1. SiO2 on Si(001) (model 2), Si atom (bonded to 1 O at 1.61 Å, 1 H at 1.67 Å and 2 Si at 2.38 to 2.39 Å; bonded to the added H; 1.2 Å into the Si from the interface) at an O vacancy with added H (charge +1; 1.3 Å into the Si from the interface) in a stack: HSE06 hybrid DFT (remark: one small model of the interface) ground-state IAO charge of Si 0.81 e